* CoRu2Mn3As3 (Amm2, no. 38), (010) slab, 22.0 Å thick: PBEsol work function 4.35 eV